a-InGaZnO₄, O atom (neighbours Zn at 1.91 Å (which has 4 O), Zn at 2.06 Å (5 O), In at 2.15 Å (5 O), In at 2.35 Å (6 O); 1.79 Å from the defect) at an O vacancy (charge +2; the missing O was bonded to 1 In, 1 Ga and 1 Zn; nearest metals In at 2.1 Å, Ga at 2.3 Å, Zn at 2.4 Å, In at 3.0 Å and In at 3.4 Å) by r²SCAN (remark: such values missed their lab check; a learned potential made the glass) -> quadrupole coupling C_Q of ¹⁷O 2.45 MHz, field-gradient asymmetry η 0.67